DFT results

Crystal; Space group; Case; Theory; net atomic charge of C from Bader analysis, defect charge state +4 [e]; net atomic charge of C from Bader analysis, defect charge state +2 [e]; net atomic charge of C from Bader analysis, defect charge state +1 [e]; net atomic charge of C from Bader analysis, defect charge state 0 [e]
ordered inverse spinel Zn2SnO4; No. 91; point defect C_i; r2SCAN; 2.29; 1.25; 0.52; 0.33